Simulation summary

## RhCuLi2F8 (space group Cmmm)
HSE06 results
calculated band-gap energy: 1.92 eV